P-AuBr, two-dimensional (2D) nanosheet, number of layers: 1 / HSE06@PBE / conduction band minimum below the vacuum level 2.99 eV